Relaxed structures from a DFT study of these cases:
- tetrakis(dimethylamido)hafnium adsorbed on a full inhibitor layer of aniline (bound by aniline → C6H6N* + ½ H2; 2.7 per nm²) on bare W(110)
- the reaction [C6H5N]H* + Hf(NMe2)4 → [C6H5N]Hf(NMe2)3* + HNMe2 (Hf(NMe2)4 = tetrakis(dimethylamido)hafnium) at a full inhibitor layer of aniline (bound by aniline → C6H6N* + ½ H2; 2.7 per nm²) on bare W(110)
- the reaction Hf(NMe2)4 → C8H23HfN4* + H* (by C-H scission; Hf(NMe2)4 = tetrakis(dimethylamido)hafnium) at a full inhibitor layer of aniline (bound by aniline → C6H6N* + ½ H2; 2.7 per nm²) on bare W(110)
- the reaction Hf(NMe2)4 → Hf(NMe2)3* + NMe2* (Hf(NMe2)4 = tetrakis(dimethylamido)hafnium) at a full inhibitor layer of aniline (bound by aniline → C6H6N* + ½ H2; 2.7 per nm²) on bare W(110)
- tetrakis(dimethylamido)hafnium adsorbed on a full inhibitor layer of aniline (bound by aniline → C6H6N* + ½ H2; 2.7 per nm²), less one molecule per cell, on bare W(110)
- the reaction [C6H5N]H* + Hf(NMe2)4 → [C6H5N]Hf(NMe2)3* + HNMe2 (Hf(NMe2)4 = tetrakis(dimethylamido)hafnium) at a full inhibitor layer of aniline (bound by aniline → C6H6N* + ½ H2; 2.7 per nm²), less one molecule per cell, on bare W(110)
- the reaction Hf(NMe2)4 → C8H23HfN4* + H* (by C-H scission; Hf(NMe2)4 = tetrakis(dimethylamido)hafnium) at a full inhibitor layer of aniline (bound by aniline → C6H6N* + ½ H2; 2.7 per nm²), less one molecule per cell, on bare W(110)
- the reaction Hf(NMe2)4 → Hf(NMe2)3* + NMe2* (Hf(NMe2)4 = tetrakis(dimethylamido)hafnium) at a full inhibitor layer of aniline (bound by aniline → C6H6N* + ½ H2; 2.7 per nm²), less one molecule per cell, on bare W(110)

They can include metastable forms and reference structures, such as a clean host or a free molecule. Learned potentials proposed many of the starting structures, and made any amorphous part.

A slab (C32H48HfN8W84), relaxed in r2SCAN+rVV10 with the first 42 atoms held:
173
Lattice="12.9382 0 0 -5.9863 11.47 0 0 0 30" pbc="T T F"
W 3.862 0.273 6
W 11.586 0.819 6
W 6.373 1.365 6
W 1.159 1.912 6
W 8.883 2.458 6
W 3.669 3.004 6
W -1.545 3.55 6
W 6.179 4.096 6
W 0.965 4.643 6
W 8.69 5.189 6
W 3.476 5.735 6
W -1.738 6.281 6
W 5.986 6.827 6
W 0.772 7.374 6
W 8.497 7.92 6
W 3.283 8.466 6
W -1.931 9.012 6
W 5.793 9.558 6
W 0.579 10.104 6
W -4.635 10.651 6
W 3.09 11.197 6
W 0 0 8.235
W 7.724 0.546 8.235
W 2.51 1.092 8.235
W 10.235 1.639 8.235
W 5.021 2.185 8.235
W -0.193 2.731 8.235
W 7.531 3.277 8.235
W 2.317 3.823 8.235
W 10.042 4.37 8.235
W 4.828 4.916 8.235
W -0.386 5.462 8.235
W 7.338 6.008 8.235
W 2.124 6.554 8.235
W -3.09 7.101 8.235
W 4.635 7.647 8.235
W -0.579 8.193 8.235
W 7.145 8.739 8.235
W 1.931 9.285 8.235
W -3.283 9.832 8.235
W 4.441 10.378 8.235
W -0.772 10.924 8.235
W 11.598 0.831 10.446
W -1.542 3.556 10.427
W 0.769 7.404 10.447
W 3.881 0.285 10.45
W 6.372 1.369 10.476
W 1.168 1.917 10.526
W 8.875 2.458 10.48
W 3.669 3.008 10.522
W 6.204 4.078 10.461
W 0.975 4.64 10.487
W 8.691 5.188 10.461
W 3.466 5.738 10.486
W -1.748 6.286 10.455
W 5.985 6.818 10.467
W 8.479 7.909 10.462
W 3.272 8.453 10.452
W -1.928 9.011 10.468
W 5.791 9.554 10.507
W 0.577 10.106 10.454
W -4.635 10.657 10.484
W 3.094 11.171 10.45
W 10.286 1.659 12.527
W -0.432 5.465 12.547
W 4.879 4.838 12.641
W 2.076 6.548 12.639
W -3.317 9.85 12.564
W 4.391 10.407 12.591
W 7.764 0.569 12.702
W 2.624 1.061 12.727
W 5.126 2.15 12.735
W -0.169 2.769 12.666
W 7.66 3.288 12.714
W 10.062 4.391 12.665
W 7.328 6.071 12.685
W -3.115 7.085 12.656
W 4.598 7.654 12.715
W -0.645 8.182 12.694
W 7.069 8.747 12.678
W 1.891 9.277 12.739
W -0.754 10.896 12.678
W 12.805 0.036 12.821
W 2.263 3.894 12.871
N 2.564 5.565 14.442
N -2.028 7.738 14.443
N 0.985 3.004 14.451
N 9.18 3.677 14.504
C 1.006 1.584 14.634
H 9.918 1.636 14.596
C 3.938 5.966 14.603
C 0.268 9.506 14.647
C -5.129 10.272 14.575
C -3.771 10.922 14.576
C 6.14 0.506 14.712
C 6.285 5.203 14.707
H -2.413 8.63 14.744
C 2.286 0.916 14.838
C 4.866 4.877 14.784
H -0.039 5.972 14.844
C -0.549 10.718 14.835
C 2.356 10.785 14.75
C 7.59 0.569 14.864
H 4.424 1.523 14.928
C 6.756 6.574 14.862
C 4.337 7.322 14.906
C 5.736 7.631 14.866
H 7.837 9.216 14.875
C 1.706 9.497 14.875
C -0.219 0.938 15.022
N 5.433 1.743 14.965
H 6.917 4.419 15.102
H 8.939 5.674 15.122
H -0.182 8.615 15.062
H 3.394 10.841 15.091
C 6.664 11.01 15.066
C 9.889 2.596 15.165
H 0.593 3.524 15.233
H -3.042 10.386 15.188
H 4.53 3.993 15.315
H 2.013 5.614 15.298
H 7.985 1.406 15.427
H 11.901 1.533 15.38
H 10.9 2.933 15.407
H 3.64 8.012 15.356
H 6.008 8.547 15.374
H 7.58 6.745 15.546
H 5.804 10.508 15.491
H -1.396 10.676 15.517
C 9.134 4.704 15.559
C -1.724 7.046 15.634
H 2.102 8.748 15.552
H 2.867 1.26 15.695
C -0.686 6.113 15.72
H 9.411 2.309 16.116
H 10.101 4.748 16.063
H 8.38 4.457 16.312
H -3.245 8.074 16.749
C -2.444 7.341 16.8
C -0.408 5.471 16.922
H 0.898 10.218 16.933
H 2.072 3.117 17.036
H 0.416 4.765 16.982
Hf 5.704 1.893 17.118
H 3.512 4.132 17.18
H 5.477 5.047 17.331
C 2.969 3.308 17.646
N 3.783 2.113 17.744
H 7.117 5.547 17.721
H 2.111 0.822 17.815
N 6.775 3.464 17.858
C 6.321 4.837 17.99
C -2.167 6.696 17.996
C 0.783 10.425 17.992
C -1.152 5.745 18.064
N 6.306 0.306 18.201
H 3.618 0.13 18.437
C 3.028 1.046 18.382
H 8.774 3.912 18.387
H 0.078 9.69 18.41
H 1.755 10.258 18.48
H 8.306 2.218 18.604
H 2.63 3.645 18.637
C 7.951 3.248 18.687
H -2.748 6.934 18.879
H 6.019 5.057 19.025
H -0.928 5.243 18.998
H 2.723 1.325 19.401
C 6.169 0.602 19.62
H 7.74 3.451 19.749
H 5.789 1.618 19.783
H 7.133 0.523 20.142
H -0.52 11.379 20.105

A slab (C24H24N4W84), relaxed in r2SCAN+rVV10 with the first 42 atoms held:
136
Lattice="12.9382 0 0 -5.9863 11.47 0 0 0 25" pbc="T T F"
W 3.862 0.273 6
W 11.586 0.819 6
W 6.373 1.365 6
W 1.159 1.912 6
W 8.883 2.458 6
W 3.669 3.004 6
W -1.545 3.55 6
W 6.179 4.096 6
W 0.965 4.643 6
W 8.69 5.189 6
W 3.476 5.735 6
W -1.738 6.281 6
W 5.986 6.827 6
W 0.772 7.374 6
W 8.497 7.92 6
W 3.283 8.466 6
W -1.931 9.012 6
W 5.793 9.558 6
W 0.579 10.104 6
W -4.635 10.651 6
W 3.09 11.197 6
W 0 0 8.235
W 7.724 0.546 8.235
W 2.51 1.092 8.235
W 10.235 1.639 8.235
W 5.021 2.185 8.235
W -0.193 2.731 8.235
W 7.531 3.277 8.235
W 2.317 3.823 8.235
W 10.042 4.37 8.235
W 4.828 4.916 8.235
W -0.386 5.462 8.235
W 7.338 6.008 8.235
W 2.124 6.554 8.235
W -3.09 7.101 8.235
W 4.635 7.647 8.235
W -0.579 8.193 8.235
W 7.145 8.739 8.235
W 1.931 9.285 8.235
W -3.283 9.832 8.235
W 4.441 10.378 8.235
W -0.772 10.924 8.235
W 3.875 0.274 10.44
W -1.555 3.553 10.446
W 0.762 7.399 10.441
W 0.58 10.094 10.445
W 3.114 11.16 10.416
W 11.587 0.835 10.466
W 6.353 1.366 10.46
W 1.153 1.921 10.531
W 8.883 2.453 10.472
W 3.642 3.012 10.486
W 6.209 4.086 10.473
W 0.965 4.644 10.498
W 8.694 5.185 10.463
W 3.465 5.742 10.485
W -1.744 6.3 10.469
W 5.999 6.818 10.468
W 8.485 7.912 10.481
W 3.285 8.446 10.455
W -1.924 9.022 10.493
W 5.807 9.55 10.514
W -4.63 10.662 10.498
W 7.836 0.522 12.552
W 10.241 1.703 12.609
W 10.02 4.364 12.607
W 4.853 4.865 12.631
W -0.419 5.486 12.557
W -3.305 9.88 12.594
W 4.399 10.411 12.585
W 2.639 1.082 12.712
W 5.045 2.149 12.65
W -0.199 2.766 12.694
W 7.528 3.282 12.706
W 7.377 6.012 12.725
W 2.072 6.559 12.655
W -3.096 7.086 12.675
W 4.636 7.612 12.726
W -0.64 8.235 12.73
W 7.1 8.744 12.686
W 1.902 9.229 12.692
W -0.686 10.932 12.731
W 12.794 0.023 12.832
W 2.275 3.915 12.869
N 6.349 2.182 14.345
N 2.664 5.584 14.437
N -1.972 7.716 14.45
C 6.72 0.798 14.546
N 0.985 3.105 14.456
C 4.049 5.978 14.591
C -5.067 10.376 14.621
C 2.578 10.595 14.587
C -3.717 11.049 14.601
C 8.149 0.539 14.694
C 1.001 1.701 14.68
C 2.291 1.045 14.825
C 4.97 4.878 14.817
C 5.866 7.631 14.839
H -2.374 8.571 14.822
C 6.392 5.196 14.855
H 0.01 5.957 14.862
C 6.856 6.547 14.913
C 4.445 7.345 14.89
H 7.91 9.333 14.95
C 1.638 9.526 14.869
C 0.217 9.875 14.86
H 3.622 10.416 14.899
C -0.262 11.246 14.878
C -0.227 1.043 15.026
C 6.697 11.104 15.081
H 8.772 1.251 15.233
H 6.092 2.667 15.205
H 0.546 3.642 15.196
H -2.94 10.545 15.185
H 11.859 1.635 15.341
H 7.063 4.452 15.271
H 2.139 5.574 15.311
H 6.141 8.555 15.333
H 4.587 4.019 15.361
H 3.769 8.015 15.406
H -0.413 9.148 15.357
H 4.874 0.041 15.501
H 7.769 6.728 15.468
H 1.937 8.694 15.497
H 5.864 10.585 15.535
H 2.98 1.463 15.554
C -0.768 5.926 15.642
C -1.819 6.842 15.554
C -2.716 6.931 16.626
H -3.518 7.661 16.578
C -0.633 5.118 16.766
H 0.219 4.452 16.866
C -2.591 6.105 17.733
C -1.55 5.187 17.808
H 9.634 6.188 18.545
H -1.436 4.554 18.679

A slab (C32H48HfN8W84), relaxed in r2SCAN+rVV10 with the first 42 atoms held:
173
Lattice="12.9382 0 0 -5.9863 11.47 0 0 0 30" pbc="T T F"
W 3.862 0.273 6
W 11.586 0.819 6
W 6.373 1.365 6
W 1.159 1.912 6
W 8.883 2.458 6
W 3.669 3.004 6
W -1.545 3.55 6
W 6.179 4.096 6
W 0.965 4.643 6
W 8.69 5.189 6
W 3.476 5.735 6
W -1.738 6.281 6
W 5.986 6.827 6
W 0.772 7.374 6
W 8.497 7.92 6
W 3.283 8.466 6
W -1.931 9.012 6
W 5.793 9.558 6
W 0.579 10.104 6
W -4.635 10.651 6
W 3.09 11.197 6
W 0 0 8.235
W 7.724 0.546 8.235
W 2.51 1.092 8.235
W 10.235 1.639 8.235
W 5.021 2.185 8.235
W -0.193 2.731 8.235
W 7.531 3.277 8.235
W 2.317 3.823 8.235
W 10.042 4.37 8.235
W 4.828 4.916 8.235
W -0.386 5.462 8.235
W 7.338 6.008 8.235
W 2.124 6.554 8.235
W -3.09 7.101 8.235
W 4.635 7.647 8.235
W -0.579 8.193 8.235
W 7.145 8.739 8.235
W 1.931 9.285 8.235
W -3.283 9.832 8.235
W 4.441 10.378 8.235
W -0.772 10.924 8.235
W -1.545 3.556 10.449
W 6.189 4.058 10.449
W 0.762 7.402 10.429
W 3.28 8.457 10.447
W 0.59 10.113 10.434
W 3.1 11.177 10.444
W 3.885 0.297 10.464
W 11.587 0.842 10.46
W 6.359 1.353 10.477
W 1.157 1.916 10.526
W 8.888 2.456 10.479
W 3.659 3.005 10.527
W 0.971 4.643 10.494
W 8.707 5.193 10.451
W 3.465 5.737 10.491
W -1.751 6.283 10.464
W 5.989 6.821 10.459
W 8.491 7.925 10.476
W -1.937 9.019 10.46
W 5.8 9.559 10.519
W -4.639 10.653 10.499
W 10.265 1.71 12.578
W 7.558 3.294 12.585
W -0.39 5.511 12.563
W 7.297 6.031 12.592
W 2.067 6.563 12.645
W -0.612 8.196 12.604
W -3.294 9.775 12.6
W 4.389 10.431 12.6
W 7.803 0.56 12.702
W 2.6 1.045 12.677
W -0.166 2.77 12.693
W 10.025 4.401 12.696
W 4.9 4.814 12.665
W -3.061 7.125 12.668
W 4.588 7.663 12.693
W 7.07 8.707 12.745
W 1.911 9.273 12.684
W -0.728 10.906 12.658
W 6.786 11.469 12.831
W 2.283 3.898 12.851
W 5.104 2.129 12.951
N 2.658 5.566 14.394
N 9.884 5.756 14.441
N 1.048 3.083 14.474
C -3.839 10.979 14.545
C 4.023 6.01 14.553
C 0.086 9.512 14.572
C -5.207 10.36 14.606
C 6.173 0.544 14.722
C 1.018 1.682 14.695
C 6.408 5.37 14.655
C 2.28 10.62 14.745
C 2.266 0.957 14.789
H -0.595 4.892 14.844
C 5.007 4.966 14.795
C 6.795 6.788 14.752
C 5.716 7.782 14.834
C 1.525 9.384 14.825
C -0.594 10.791 14.805
C 7.636 0.472 14.85
N 5.505 1.797 14.918
H 8.962 5.695 14.857
C 4.335 7.386 14.874
H -0.504 8.631 14.892
C -0.246 1.079 15.01
H 7.762 9.323 14.955
H -3.08 10.354 15.032
H 7.085 4.655 15.124
H 3.31 10.587 15.113
C 6.594 11.143 15.069
H 11.861 1.715 15.297
H 0.69 3.621 15.259
H 2.111 5.582 15.25
H 8.139 1.256 15.401
H 3.07 1.356 15.398
H 7.657 6.997 15.38
H 3.605 8.017 15.361
H 5.929 8.696 15.373
H -1.513 10.825 15.369
H 4.757 4.149 15.458
C -0.867 5.693 15.545
C -2.17 6.184 15.457
H 1.851 8.591 15.49
H 5.731 10.676 15.527
H 8.994 3.703 16.266
H 2.955 3.648 16.414
C -2.594 7.112 16.419
H -3.6 7.515 16.358
C -0.022 6.099 16.573
H 0.967 5.666 16.68
Hf 5.624 2.108 17.041
H 0.569 10.522 17.034
H -2.519 11.183 16.98
H 8.692 2.153 17.076
C 8.528 3.23 17.149
H 7.615 5.59 17.164
H 1.989 1.569 17.254
N 7.113 3.537 17.255
C 3.162 4.01 17.427
H 3.333 5.101 17.358
C -1.743 7.53 17.43
C -0.447 7.029 17.515
H 5.934 5.251 17.589
H 2.21 10.845 17.607
C 6.959 4.901 17.716
N 3.646 0.351 17.753
C 1.142 10.923 17.872
N 4.29 3.328 18.012
H 9.083 3.587 18.031
H 2.245 3.866 18.022
C 2.358 0.979 18.087
N 6.755 0.814 18.181
H -2.098 8.241 18.166
H 1.602 0.226 18.344
H 0.216 7.343 18.312
H -1.097 10.356 18.622
H 0.988 10.254 18.736
H 7.235 5.003 18.78
H 2.503 1.636 18.944
C -1.915 11.011 18.904
H 8.517 1.057 19.328
H -2.744 10.406 19.295
C 7.432 1.237 19.389
C 4.454 3.704 19.398
H 4.589 4.79 19.519
H 7.29 2.304 19.567
H 4.421 0.204 19.697
H 5.327 3.214 19.837
H 3.576 3.424 20.003
H 7.068 0.686 20.272

A slab (C30H41HfN7W84), relaxed in r2SCAN+rVV10 with the first 42 atoms held:
163
Lattice="12.9382 0 0 -5.9863 11.47 0 0 0 30" pbc="T T F"
W 3.862 0.273 6
W 11.586 0.819 6
W 6.373 1.365 6
W 1.159 1.912 6
W 8.883 2.458 6
W 3.669 3.004 6
W -1.545 3.55 6
W 6.179 4.096 6
W 0.965 4.643 6
W 8.69 5.189 6
W 3.476 5.735 6
W -1.738 6.281 6
W 5.986 6.827 6
W 0.772 7.374 6
W 8.497 7.92 6
W 3.283 8.466 6
W -1.931 9.012 6
W 5.793 9.558 6
W 0.579 10.104 6
W -4.635 10.651 6
W 3.09 11.197 6
W 0 0 8.235
W 7.724 0.546 8.235
W 2.51 1.092 8.235
W 10.235 1.639 8.235
W 5.021 2.185 8.235
W -0.193 2.731 8.235
W 7.531 3.277 8.235
W 2.317 3.823 8.235
W 10.042 4.37 8.235
W 4.828 4.916 8.235
W -0.386 5.462 8.235
W 7.338 6.008 8.235
W 2.124 6.554 8.235
W -3.09 7.101 8.235
W 4.635 7.647 8.235
W -0.579 8.193 8.235
W 7.145 8.739 8.235
W 1.931 9.285 8.235
W -3.283 9.832 8.235
W 4.441 10.378 8.235
W -0.772 10.924 8.235
W -1.551 3.553 10.44
W 0.766 7.404 10.432
W 3.284 8.455 10.449
W 0.589 10.11 10.431
W 3.103 11.173 10.442
W 3.88 0.295 10.461
W 11.589 0.842 10.46
W 6.357 1.353 10.471
W 1.157 1.916 10.528
W 8.886 2.456 10.474
W 3.655 3.006 10.518
W 6.192 4.065 10.452
W 0.969 4.645 10.492
W 8.699 5.196 10.463
W 3.465 5.741 10.492
W -1.753 6.283 10.466
W 5.988 6.82 10.463
W 8.49 7.921 10.482
W -1.938 9.018 10.464
W 5.801 9.558 10.516
W -4.634 10.657 10.497
W -0.39 5.507 12.549
W 10.262 1.71 12.577
W 7.561 3.308 12.591
W 4.882 4.815 12.648
W 7.296 6.035 12.649
W -0.605 8.185 12.612
W -3.288 9.784 12.611
W 4.395 10.424 12.601
W 7.808 0.56 12.68
W 2.612 1.049 12.696
W -0.184 2.781 12.681
W 10.024 4.393 12.692
W 2.069 6.56 12.659
W -3.056 7.121 12.693
W 4.614 7.645 12.717
W 7.077 8.745 12.696
W 1.919 9.269 12.692
W -0.723 10.897 12.656
W 12.779 0.024 12.83
W 5.098 2.125 12.885
W 2.267 3.898 12.856
N 2.626 5.567 14.423
N 9.929 5.732 14.426
N 1.011 3.074 14.451
C 4.007 5.965 14.583
C 0.127 9.537 14.557
C -5.173 10.351 14.587
C -3.811 10.99 14.554
C 6.224 0.559 14.665
C 0.999 1.672 14.691
C 6.358 5.192 14.75
C 2.325 10.633 14.744
C 7.68 0.485 14.833
C 2.265 0.97 14.811
N 5.584 1.835 14.831
C 4.937 4.871 14.8
H 9.01 5.607 14.841
C 6.823 6.56 14.845
C 5.806 7.629 14.838
C 1.564 9.404 14.83
C -0.564 10.817 14.785
C 4.396 7.328 14.892
H -0.458 8.653 14.873
H 7.801 9.308 14.918
C -0.25 1.045 15.023
H 7.022 4.417 15.136
H -3.049 10.404 15.076
H 3.357 10.6 15.107
C 6.617 11.108 15.067
H 0.643 3.646 15.206
H 8.187 1.296 15.344
H 11.841 1.656 15.317
H 2.073 5.586 15.278
H -1.42 3.897 15.429
H 4.579 4.016 15.358
H 3.711 7.996 15.399
H 6.077 8.541 15.354
H -1.426 10.867 15.44
H 3.014 1.349 15.503
C -2.089 5.909 15.507
H 7.693 6.75 15.471
H 1.891 8.604 15.487
H 5.765 10.613 15.516
C -1.304 4.844 15.946
H -2.648 7.946 15.861
C -2.023 7.122 16.197
H 2.743 3.476 16.326
H 9.606 2.998 16.839
Hf 5.778 2.223 16.891
C -0.438 4.998 17.026
H 8.321 5.071 17.205
H 8.884 1.455 17.332
C -1.157 7.276 17.272
H 0.359 9.994 17.326
N 7.567 3.101 17.394
C 2.95 3.702 17.373
H 0.143 4.151 17.377
C 8.889 2.528 17.531
H 2.834 4.791 17.512
H 1.586 11.247 17.458
H 6.611 4.97 17.643
C -0.348 6.22 17.683
N 5.61 0.438 17.846
N 4.263 3.253 17.751
C 7.587 4.498 17.793
H -1.111 8.226 17.791
H -2.005 10.558 17.865
C 0.651 10.89 17.894
H 2.173 3.213 17.983
H 3.61 0.727 18.425
C -1.609 11.42 18.428
H 9.283 2.67 18.549
H 0.327 6.342 18.522
H 7.866 4.614 18.852
H 0.858 10.581 18.93
C 4.545 3.518 19.152
H 5.536 3.139 19.432
H 4.533 4.596 19.372
H -1.461 11.085 19.466
H 3.812 3.03 19.81

A slab (C26H42HfN7W84), relaxed in r2SCAN+rVV10 with the first 42 atoms held:
160
Lattice="12.9382 0 0 -5.9863 11.47 0 0 0 27.5" pbc="T T F"
W 3.862 0.273 6
W 11.586 0.819 6
W 6.373 1.365 6
W 1.159 1.912 6
W 8.883 2.458 6
W 3.669 3.004 6
W -1.545 3.55 6
W 6.179 4.096 6
W 0.965 4.643 6
W 8.69 5.189 6
W 3.476 5.735 6
W -1.738 6.281 6
W 5.986 6.827 6
W 0.772 7.374 6
W 8.497 7.92 6
W 3.283 8.466 6
W -1.931 9.012 6
W 5.793 9.558 6
W 0.579 10.104 6
W -4.635 10.651 6
W 3.09 11.197 6
W 0 0 8.235
W 7.724 0.546 8.235
W 2.51 1.092 8.235
W 10.235 1.639 8.235
W 5.021 2.185 8.235
W -0.193 2.731 8.235
W 7.531 3.277 8.235
W 2.317 3.823 8.235
W 10.042 4.37 8.235
W 4.828 4.916 8.235
W -0.386 5.462 8.235
W 7.338 6.008 8.235
W 2.124 6.554 8.235
W -3.09 7.101 8.235
W 4.635 7.647 8.235
W -0.579 8.193 8.235
W 7.145 8.739 8.235
W 1.931 9.285 8.235
W -3.283 9.832 8.235
W 4.441 10.378 8.235
W -0.772 10.924 8.235
W 3.871 0.278 10.443
W -1.555 3.558 10.45
W 0.756 7.402 10.442
W 3.289 8.445 10.449
W 0.591 10.105 10.432
W 3.115 11.165 10.422
W 11.59 0.839 10.462
W 6.355 1.362 10.465
W 1.151 1.922 10.53
W 8.881 2.452 10.478
W 3.64 3.013 10.481
W 6.206 4.081 10.475
W 0.963 4.648 10.496
W 8.689 5.175 10.468
W 3.463 5.743 10.488
W -1.748 6.295 10.466
W 6 6.813 10.47
W 8.492 7.915 10.486
W -1.925 9.033 10.479
W 5.809 9.55 10.516
W -4.63 10.662 10.501
W 7.851 0.52 12.604
W 10.256 1.69 12.594
W 10.016 4.365 12.614
W 4.855 4.858 12.637
W -0.444 5.531 12.58
W -3.093 7.134 12.624
W -0.615 8.233 12.649
W -3.28 9.826 12.63
W 4.414 10.409 12.585
W 2.633 1.067 12.705
W 5.031 2.154 12.658
W -0.196 2.791 12.697
W 7.517 3.26 12.714
W 7.367 5.996 12.729
W 2.052 6.558 12.669
W 4.635 7.614 12.723
W 7.102 8.737 12.7
W 1.935 9.237 12.668
W -0.685 10.928 12.703
W 12.796 0.024 12.829
W 2.276 3.912 12.859
N 6.254 2.096 14.381
N 2.648 5.566 14.425
N 1.003 3.119 14.453
C 6.597 0.692 14.552
C 4.029 5.969 14.596
C -5.094 10.382 14.625
C -3.742 11.044 14.59
C 1.018 1.717 14.687
C 0.101 9.739 14.689
C 2.464 10.507 14.694
C 8.016 0.436 14.766
C 2.296 1.036 14.822
C 4.961 4.879 14.825
C 5.834 7.639 14.843
C 1.531 9.416 14.836
C -0.394 11.121 14.831
C 6.379 5.206 14.876
C 6.833 6.56 14.923
C 4.416 7.342 14.888
C -0.22 1.068 15.013
H 7.885 9.346 14.975
H 3.489 10.331 15.043
H -0.563 8.959 15.085
H -2.961 10.499 15.127
C 6.679 11.13 15.075
H 0.617 3.677 15.213
H 8.603 1.155 15.328
H 11.874 1.676 15.316
H 6.044 2.584 15.253
H 7.049 4.459 15.291
H 2.086 5.541 15.278
H 6.102 8.565 15.339
H 4.586 4.007 15.352
H 3.73 8.011 15.391
H 1.789 8.558 15.45
H 3.009 1.444 15.534
H 7.742 6.763 15.476
H 5.833 10.627 15.525
H -1.234 11.348 15.481
H 10.041 2.91 15.574
H 9.952 4.656 15.569
H -2.596 8.328 15.691
H -3.072 6.676 16.012
C 9.969 3.787 16.238
C -2.726 7.591 16.501
H 2.655 3.743 16.739
H 8.992 3.728 16.748
H 3.073 6.213 17.074
N -1.87 3.853 17.173
N -1.506 7.356 17.239
H -3.536 7.957 17.156
H -0.79 9.358 17.263
H 1.157 3.068 17.397
N 1.25 5.173 17.438
H 11.228 1.758 17.473
C 1.889 3.873 17.52
H 1.724 7.22 17.608
Hf -0.764 5.503 17.671
C 2.194 6.24 17.733
C -1.066 8.543 17.947
C 11.086 2.69 18.042
H 2.389 3.728 18.49
H 10.143 2.589 18.6
H -0.195 8.322 18.571
H -1.857 8.925 18.612
H -1.042 2.758 18.774
H 2.568 6.172 18.766
H -2.751 6.348 19.626
N -0.816 5.523 19.701
H 1.062 4.706 20.139
C -2.029 5.969 20.357
C 0.15 5.021 20.648
H -2.515 5.154 20.914
H -1.829 6.781 21.073
H -0.238 4.158 21.212
H 0.425 5.788 21.389

A slab (C26H42HfN7W84), relaxed in r2SCAN+rVV10 with the first 42 atoms held:
160
Lattice="12.9382 0 0 -5.9863 11.47 0 0 0 27.5" pbc="T T F"
W 3.862 0.273 6
W 11.586 0.819 6
W 6.373 1.365 6
W 1.159 1.912 6
W 8.883 2.458 6
W 3.669 3.004 6
W -1.545 3.55 6
W 6.179 4.096 6
W 0.965 4.643 6
W 8.69 5.189 6
W 3.476 5.735 6
W -1.738 6.281 6
W 5.986 6.827 6
W 0.772 7.374 6
W 8.497 7.92 6
W 3.283 8.466 6
W -1.931 9.012 6
W 5.793 9.558 6
W 0.579 10.104 6
W -4.635 10.651 6
W 3.09 11.197 6
W 0 0 8.235
W 7.724 0.546 8.235
W 2.51 1.092 8.235
W 10.235 1.639 8.235
W 5.021 2.185 8.235
W -0.193 2.731 8.235
W 7.531 3.277 8.235
W 2.317 3.823 8.235
W 10.042 4.37 8.235
W 4.828 4.916 8.235
W -0.386 5.462 8.235
W 7.338 6.008 8.235
W 2.124 6.554 8.235
W -3.09 7.101 8.235
W 4.635 7.647 8.235
W -0.579 8.193 8.235
W 7.145 8.739 8.235
W 1.931 9.285 8.235
W -3.283 9.832 8.235
W 4.441 10.378 8.235
W -0.772 10.924 8.235
W 3.871 0.278 10.442
W -1.555 3.558 10.449
W 0.757 7.403 10.443
W 0.591 10.105 10.431
W 3.115 11.165 10.422
W 11.59 0.839 10.462
W 6.354 1.363 10.464
W 1.151 1.922 10.531
W 8.881 2.452 10.477
W 3.64 3.013 10.482
W 6.206 4.08 10.476
W 0.963 4.648 10.495
W 8.689 5.174 10.468
W 3.462 5.743 10.489
W -1.748 6.295 10.465
W 6 6.813 10.471
W 8.493 7.915 10.486
W 3.289 8.445 10.45
W -1.925 9.033 10.479
W 5.809 9.55 10.515
W -4.629 10.662 10.501
W 7.852 0.522 12.601
W 10.256 1.69 12.594
W 10.018 4.364 12.613
W 4.854 4.857 12.636
W -0.442 5.53 12.578
W -3.092 7.133 12.623
W -0.614 8.23 12.648
W -3.277 9.826 12.633
W 4.414 10.409 12.583
W 2.634 1.066 12.707
W 5.032 2.153 12.659
W -0.197 2.792 12.697
W 7.517 3.259 12.715
W 7.366 5.996 12.728
W 2.053 6.558 12.673
W 4.636 7.614 12.723
W 7.104 8.738 12.698
W 1.933 9.236 12.674
W -0.686 10.93 12.701
W 12.798 0.025 12.827
W 2.276 3.913 12.861
N 6.259 2.094 14.381
N 2.654 5.567 14.429
N 1.003 3.117 14.453
C 6.607 0.691 14.552
C 4.034 5.97 14.596
C -5.086 10.378 14.624
C -3.735 11.043 14.592
C 1.023 1.714 14.684
C 0.122 9.733 14.67
C 2.479 10.512 14.695
C 8.026 0.439 14.765
C 2.302 1.036 14.823
C 4.968 4.88 14.824
C 5.839 7.639 14.843
C 1.552 9.416 14.839
C -0.383 11.114 14.824
C 6.385 5.208 14.878
C 6.838 6.562 14.923
C 4.421 7.342 14.888
C -0.214 1.064 15.012
H 7.893 9.344 14.978
H 3.506 10.34 15.043
H -0.542 8.947 15.054
H -2.953 10.497 15.127
C 6.687 11.126 15.074
H 0.62 3.673 15.216
H 8.614 1.165 15.319
H 11.88 1.67 15.319
H 6.044 2.58 15.253
H 7.055 4.462 15.294
H 2.098 5.537 15.287
H 6.107 8.566 15.337
H 4.591 4.009 15.352
H 3.735 8.009 15.394
H 3.013 1.444 15.537
H 10.166 3.021 15.507
H 10.213 4.771 15.508
H 7.754 6.767 15.465
H 1.808 8.562 15.458
H 5.842 10.622 15.523
H -1.214 11.329 15.491
H -2.549 8.297 15.785
C 10.123 3.901 16.171
H -3.134 6.727 16.309
H 9.115 3.915 16.621
H 2.686 3.691 16.709
C -2.67 7.65 16.67
H 3.196 6.122 17.114
N -1.77 3.886 17.169
H -0.549 9.312 17.214
N -1.414 7.369 17.331
H 11.172 1.783 17.439
H 1.175 3.051 17.369
N 1.33 5.153 17.437
H -3.383 8.143 17.352
C 1.931 3.833 17.497
H 1.882 7.178 17.637
Hf -0.678 5.517 17.743
C 2.309 6.178 17.761
C -0.842 8.551 17.949
C 11.07 2.714 18.018
H 10.103 2.668 18.54
H 2.434 3.66 18.461
H 0.047 8.291 18.532
H -1.558 9.019 18.643
H -1.083 2.713 18.779
H 2.664 6.086 18.8
N -0.738 5.512 19.775
H -2.304 6.904 19.926
H 0.81 4.11 20.014
C 0.097 4.681 20.614
C -1.675 6.284 20.567
H -0.497 3.964 21.201
H -2.335 5.634 21.16
H 0.676 5.282 21.331
H -1.154 6.948 21.274
